B2AsP [P-4m2] | r²SCAN | ρ: 4.190 g/cm³ | average nearest-neighbor distance ⟨dNN⟩: 2.000 angstrom | unit cell dimension a: 3.292 angstrom | lattice parameter c: 4.662 angstrom | average P-site bond length (4 nearest neighbors): 1.983 angstrom
1T-NbSe2 [P-3m1, no. 164], uniaxial strain ε = +1.5% along [1-100] | optPBE-vdW (remark: without LO-TO splitting) | highest-frequency Γ mode without LO–TO splitting: 292 cm⁻¹
RbGaAsH [P3m1, no. 156] | GGA-PBEsol (remark: doubtful) | directionally averaged hole effective mass (harmonic mean): 0.142 m_0
CaCuN [P42/mmc, no. 131] | r²SCAN (remark: doubtful) | directionally averaged hole effective mass (harmonic mean): 1.404 m_0
AgLiCdSiS4 [I-4, no. 82] | r²SCAN | volume: 21.3 Å^3/atom
orthorhombic WP, -2% biaxial strain parallel to (010) | GGA-PBEsol | minimum optical phonon frequency ω_min at the Γ point (imaginary modes negative): 133.8 cm⁻¹
Zr2SSe2Te [Cm, no. 8], uniaxial strain ε = -1% along [010] | r²SCAN+D3(BJ)-ATM | mean density of states in a window of roughly ±0.2 eV centred on EF: 0.068 states/eV per atom | strain energy per atom: 0.913 meV/atom | uniaxial tensile stress (negative in compression): -0.983 GPa
AgInSiTe4 [I-4] | r²SCAN (remark: without LO-TO splitting) | highest-frequency Γ mode without LO–TO splitting: 350 cm⁻¹